Simulation summary

formula; symmetry; system; functional; remark; result
Gd- and F-doped o-HfO₂ (Pca2₁), Gd on 12.5% of cation sites and F on 6.25% of anion sites; -; 0 GPa, one Hf₂₈Gd₄O₆₀F₄ quasirandom supercell, spatially uniform +P to −P switching, tetragonal pathway; DFT (r2SCAN); "the same calculation in r2SCAN+rVV10 missed its lab check; real films switch at far lower fields"; "theoretical intrinsic coercivity from the steepest slope of the polarization-reversal path, forward 17.8 MV/cm; intrinsic coercive field for backward switching, from the steepest slope of the energy path 13.5 MV/cm"
aluminum nitride; -; Cr-for-Al substitution, charge 0, spin 3/2, about Cs symmetry, nucleus: Al with 4 N at 1.89 to 1.90 Å, 3.13 Å from the atom with the most spin; r2SCAN on HSE06 geometries; the isotropic part lacks core polarization; "²⁷Al Fermi contact coupling A_iso 4.71 MHz; axial part b of the aluminum-27 hyperfine interaction (A∥ = A_iso + 2b) 0.68 MHz"
monoclinic zirconia; No. 14; missing O atom next to a Nb-for-Zr substitution, charge 0, spin 1/2, on the O site with 4 Zr at a mean 2.21 Å, about C1 symmetry, nucleus: Zr with 6 O at 2.07 to 2.22 Å, 3.39 Å from the atom with the most spin; DD-PBE0 on HSE06 geometries; "hardly checked against measurements for such a metal; the isotropic part lacks core polarization"; Zr-91 spin-dipolar hyperfine constant A_dip (A∥ = A_iso + 2A_dip) 1.65 MHz
bare Al(111) slab; -; "C atom (in C4H10Ga; bonded to 3 H and C; one of 2 alike) of reacted GaEt3 (split into C4H10Ga (on Al) and C2H5 (on Al)), surface coverage 0.91 nm⁻²"; r2SCAN on r2SCAN+rVV10 geometries; other products may be lower; "ground-state Bader charge of C 0.02 e; Q_Bader of C (final state, incl. core-hole charge) -1.07 e; adsorbate's uptake of Bader electrons in response to core ionisation (overstates the charge transfer) 0.64"
Mg_Ru substitutional defect in amorphous Ru₅₀Ti₅₀; -; averaged over the different sites; RPBE on r2SCAN geometries; "the same calculation in r2SCAN missed its lab check; a learned potential made the glass; only 2 sites gave a value; sites were chosen for an easy hop of the host's atom"; vacancy-assisted diffusion activation energy measured from the Ru self-diffusion value (difference of migration barriers, less the binding to the vacancy) -0.13 eV
amorphous InGaZnO_x (In/Ga/Zn molar ratio 2/1/2); -; "Ga atom (bonded to 4 O; 2.35 Å from the defect) at an O vacancy holding two H (charge +2; as one H on metal and a hydroxyl; the missing O was bonded to 1 In, 1 Ga and 1 Zn; nearest metals Ga at 1.7 Å, In at 2.3 Å, Zn at 2.4 Å, In at 3.3 Å and Zn at 3.4 Å)"; DFT (r2SCAN); "such values missed their lab check; a learned potential made the glass"; "NQCC C_Q for Ga-71 29.2 MHz; η (EFG) 0.45"
anatase titanium dioxide; No. 141; Cu-for-Ti substitution, μ_tot(q = +2) = 5 μB, μ_tot(q = +1) = 4 μB; HISS; "the same atoms are lower as another defect; a lower electronic state was found; a real capture probably passes through an excited state; from an extrapolated curve; such barriers missed their lab check, and real ones can be far lower"; classical barrier for electron capture at charge state +2 (configuration-coordinate diagram) 1.63 eV
gas-phase dissociation Co(CO)2(NO)(NCMe) → Co(CO)2(NCMe) + NO; -; NCMe: acetonitrile; ωB97M-V//ωB97X-D3(BJ); "not checked against measurements; spin-contaminated"; BDE at 0 K 1.44 eV
gaseous NbCl4(OtBu); -; name: (tert-butoxo)tetrachloroniobium; ωB97X-D3(BJ); -; largest ∠Cl–Nb–O 112 °
O vacancy near the interface of SiO₂ deposited on the polar faces of GaN; -; 6.1 Å into the amorphous SiO2 from interface 1, the Ga face, (0001), of GaN against SiO2, total charge +1, reaction: Si-H-Si → Si-Si + H on a nearby anion; HISS; "one path at one site in one model; the products have a lower arrangement; not checked against measurements"; energy difference between final and initial states, E_f − Ei 1.45 eV
oxygen vacancy in amorphous mixed In–Sn oxide, metal ratio In:Sn = 9:1; -; EF = E_CBM, μ = ½E(O₂); HISS; "a learned potential made the glass; not checked against measurements; some of its traps are shallow in r2SCAN, and may ionise in a larger cell; at some sites another trap is over 1 eV lower"; std. dev. of formation energy over sites, q = 0 0.52 eV
N₂H₄(ads) → NH₂NH(ads) + H(ads) on acetylacetonate-covered Ir(211) (1.6 ligands/nm²); -; 1.82 nm² cell, acac: acetylacetonate; optB88-vdW//rev-vdW-DF2; "the same calculation in rev-vdW-DF2 missed its lab check on clean surfaces' barriers; the layer has a lower arrangement that the search missed; the layer rearranges into a lower form than its reference; the search may have missed a lower arrangement of the layer; any barrier to entering the layer is left out"; saddle-point energy with respect to the gaseous reactant -1.26 eV
gaseous Ta(NtBu)(NH2); -; name: amido(tert-butylimido)tantalum; binary-encounter-Bethe (BEB) theory on G0W0 levels//ωB97X-D3(BJ); not checked against measurements; "electron-impact TICS at 8 eV 0.763 Å²; electron-impact TICS at 10 eV 1.82 Å²; electron-impact TICS at 12 eV 3.23 Å²; electron-impact TICS at 15 eV 6.03 Å²; electron-impact TICS at 20 eV 11.2 Å²; electron-impact TICS at 30 eV 17.9 Å²"
aqueous Ge–Ge hydrolysis of the germanium model cluster GeH₂(GeH₃)–GeH₃; -; model with 4 extra explicit waters, reacting directly in pure water without forming an adduct; PBE0-D3(BJ)/SMD//B3LYP-D4; "this method missed its lab check; the change with temperature is unreliable; ωB97M-V's barriers for Ge and SiGe are far above those from measured etch rates"; "log₁₀(k_TST/s⁻¹) per bond (pure H₂O, 80 °C) -13.1; log₁₀(k_TST/s⁻¹) per bond (pure H₂O, 160 °C) -9.9"
gaseous SnF(OH)2; -; name: fluorodihydroxotin; G0W0@ωB97X-D3(BJ)//ωB97X-D3(BJ); not checked against measurements; "binding energy of the occupied level numbered 7 from the HOMO, degenerate sets counted once 14.4 eV; binding energy of the occupied level numbered 8 from the HOMO, degenerate sets counted once 15.8 eV; binding energy of the occupied level numbered 9 from the HOMO, degenerate sets counted once 16.2 eV; binding energy of the occupied level numbered 10 from the HOMO, degenerate sets counted once 16.4 eV; binding energy of the occupied level numbered 11 from the HOMO, degenerate sets counted once 18.3 eV; binding energy of the occupied level numbered 12 from the HOMO, degenerate sets counted once 30.6 eV"
MgZnO₂ (Pmc2₁) containing 6.6×10²⁰ cm⁻³ Cl dopants on O sites (Cl occupancy of 1.56% of the O sites); -; ordered alloy, periodic array of neutral dopants, site beside 2 Mg and 2 Zn, at the undoped r2SCAN lattice, site symmetry m, no spin-orbit coupling; DFT (r2SCAN); "not checked against measurements; another form is close in energy, and other methods may prefer it"; "energy shift upon doping of the lowest component of the split valence band maximum -0.054 eV; spectral weight in the lowest-energy level arising from valence band edge splitting 31 %; valence band edge shift due to doping (second split component from the bottom) 0.019 eV; spectral weight w of the second-lowest-lying state split from the VB edge 60 %"
gaseous Mo(CO)2(NH3); -; name: amminedicarbonylmolybdenum; G0W0@ωB97X-D3(BJ)//ωB97X-D3(BJ); "not checked against measurements; a ground state's spin is unsure"; "binding energy of the occupied level numbered 1 from the HOMO, degenerate sets counted once 6.4 eV; binding energy of the occupied level numbered 2 from the HOMO, degenerate sets counted once 6.6 eV; binding energy of the occupied level numbered 3 from the HOMO, degenerate sets counted once 7.1 eV; binding energy of the occupied level numbered 4 from the HOMO, degenerate sets counted once 12.7 eV; binding energy of the occupied level numbered 5 from the HOMO, degenerate sets counted once 13.2 eV; binding energy of the occupied level numbered 6 from the HOMO, degenerate sets counted once 13.4 eV"
SiH₂Cl₂* → SiHCl₂* + H* over Si-terminated CoSi₂(111) in the presence of 3.6 CO per nm²; -; lateral cell area: 1.12 nm²; RPBE//rev-vdW-DF2; not checked against measurements; reaction energy E_rxn, non-interacting separate adsorbates -0.15 eV
α-cristobalite SiO₂(101) surface with 4.9 single silanol groups per nm²; -; band of the torsion of OH bonded to Si (one mode per cell) at the reacting site after the step O-SiMe3* + Sn(NMe2)4 → O-Sn(NMe2)3* + SiMe3(NMe2) (earlier: SiMe3(NMe2) binds at O-H and loses NMe2 as HNMe2), A_cell = 1.6 nm²; rev-vdW-DF2; "such values missed their lab check in r2SCAN+rVV10; the product may have lower forms"; harmonic vibrational wavenumber ν̃ 777 1/cm
amorphous InGaZnO_x (In/Ga/Zn molar ratio 5/1/3); -; "O atom (bonded to 3 In; 2.92 Å from the defect) at an O vacancy (charge +2; the missing O was bonded to 3 In and 1 Zn; nearest metals Zn at 2.1 Å, In at 2.5 Å, In at 2.6 Å, In at 2.8 Å and Zn at 3.1 Å)"; DFT (r2SCAN); "not checked against measurements; a learned potential made the glass; includes a lasting rearrangement of the glass; without the cell's charged background, about 0.2 eV higher per unit of positive charge; with the core hole its sign may differ"; "initial-state O 1s core-level binding energy shift relative to the O average in the defect-free film -0.54 eV; change in the atom's initial-state O 1s binding energy on introducing the defect -0.29 eV"
amorphous In-Ga-Zn oxide (In:Ga:Zn = 1:3:6); -; "O atom (bonded to 2 Ga and 2 Zn; to 2 Ga and 1 Zn without the defect; 3.83 Å from the defect) at an O vacancy (charge +2; the missing O was bonded to 1 In and 3 Zn; nearest metals Zn at 2.2 Å, Zn at 2.2 Å, Zn at 2.3 Å, In at 2.4 Å and Zn at 3.0 Å)"; HSE06 on r2SCAN geometries; "such values missed their lab check; a learned potential made the glass; includes a lasting rearrangement of the glass"; C_Q(¹⁷O) 5.22 MHz
θ-TaN(0001), with a full layer of NH in the places of the next N; -; "band of the symmetric Ta-N stretch of NH bonded to three Ta (mixed with the skeletal bend at NH bonded to three Ta; 11 modes per cell), A_cell = 0.9 nm²"; DFT-PBEsol; "such values missed their lab check in r2SCAN+rVV10; an idealized termination"; intensity-weighted centroid of the harmonic frequencies 587 1/cm
reactant complex (RC) of the protolysis Ta(CH₃)₃Cl₂(g) + N₂H₄(g) → Ta(NH₂NH)(CH₃)₃Cl(g) + HCl(g); -; singlet state; ωB97X-D3(BJ); -; "entropy change from the isolated reactants at 298 K and 1 bar -194.2 J/(mol K); total Hirshfeld charge of the reactant 1 fragment -0.42 e"
H-Si(110) surface with each top Si atom singly terminated; -; "etch step (*Si)SiF3 + HCl(g) → *SiH + SiClF3(g) (HCl breaking the last Si-Si back bond; once the site has reacted with 2 HF), 1.25 nm² slab model"; transition-state theory on rev-vdW-DF2//r2SCAN+rVV10; "r2SCAN+rVV10 missed its lab check on barriers; a lower path may exist"; "log10 of the forward rate per vacant site (s⁻¹) from the gas at a reactant partial pressure of 1 Torr and 25 °C -36.0; log10 of the forward rate per vacant site (s⁻¹) from the gas at a reactant partial pressure of 1 Torr and 250 °C -19.5; log10 of the forward rate per vacant site (s⁻¹) from the gas at a reactant partial pressure of 1 Torr and 600 °C -10.5; log10(k/s⁻¹) for barrier crossing from the adsorbed state at 25 °C -29.7; log10(k/s⁻¹) for barrier crossing from the adsorbed state at 250 °C -12.2"
Si2Cl6 adsorbed on Co/Si-terminated CoSi(100) precovered with 6.8 Cl per nm²; -; 1.17 nm² cell; rev-vdW-DF2; -; "r(Cl–Si) within the adsorbate 2.05 Å; d_Si–Si of the adsorbed species 2.35 Å"
amorphous InGaZnO_x (In/Ga/Zn molar ratio 1/4/1); -; Zn atom (bonded to 4 O at 1.93 to 2.00 Å), defect-free, melt-quenched sample 4; r2SCAN with semicore states; "such values missed their lab check; a learned potential made the glass"; ⁶⁷Zn quadrupole coupling C_Q (eQV_zz/h) -19.9 MHz
the reaction Rh(MeCp)* + O* → Rh(cyclo[C(CH2)CHCHCHCH])* + OH* on Rh(100); -; -; rev-vdW-DF2; the barrier may be far too high, as the path may not begin at the reactant's lowest pose; "transition-state C–H bond length for the bond being broken 1.38 Å; transition-state H–O distance for the bond being formed 1.20 Å; imaginary frequency of the transition state (magnitude, rigid slab) 1266 1/cm; Bader charge on the adsorbate in the transition state (net) -0.70 e; ZPVE correction to the forward barrier height -0.12 eV"
gaseous WOCl4(AsH3); -; name: (arsine)tetrachlorooxotungsten; CCSD(T)//ωB97X-D3(BJ); not checked against measurements; "ionization energy without geometry relaxation 10.37 eV; VEA 3.24 eV; AEA 3.53 eV; vertical detachment energy of the anion 3.69 eV"
bromellite (beryllium oxide); -; B-for-Be substitution next to a B-for-Be substitution, charge -2, atom: B with 2 O at 1.40 to 1.62 Å, 1 B at 1.53 Å and 2 Be at 1.97 to 1.99 Å, part of the defect; DFT (r2SCAN); leaves out electrons in basins with no nucleus; ground-state Bader charge of B 1.22 e
ruthenium; No. 225; stretched along [221], otherwise unconstrained; DFT (r2SCAN); past the first instability in r2SCAN; "spacing of the Ru-Ru neighbours stretched most by the load at 5% strain in tension 2.803 Å; spacing of the Ru-Ru neighbours stretched most by the load at 7.5% strain in tension 2.868 Å; spacing of the Ru-Ru neighbours stretched most by the load at 10% strain in tension 2.933 Å; spacing of the Ru-Ru neighbours stretched most by the load at 12.5% strain in tension 3.001 Å; spacing of the Ru-Ru neighbours stretched most by the load at 15% strain in tension 3.072 Å; spacing of the Ru-Ru neighbours stretched most by the load at 16.2% strain in tension 3.108 Å"
zinc oxide; -; Sb-for-Zn substitution, N↑ − N↓ equivalent to 0 μB at q = +3 and 1 μB at q = +2, higher-lying local minimum at q = +2; HISS; "one charge is never the lowest (negative U); from an extrapolated curve; such values missed their lab check"; "E(q = +2, Req of q = +3) − E(q = +2, Req of q = +2) 0.88 eV; Huang-Rhys parameter for charge state +2, from the relaxed geometry of charge state +3 18"
the aqueous equilibrium [TaO(OH)3(H2O)2] + C9H7NO ⇌ [Ta(C9H6NO)(OH)4] + 2 H2O; -; ligand, in any protonation state: 8-hydroxyquinolinate; r2SCAN-D4/SMD//B3LYP-D4 with 12 explicit outer waters; not checked against measurements, and ωB97M-V/SMD's mean absolute error on binding constants is 2.5 log units; common logarithm of the reaction equilibrium constant at 25 °C 8.9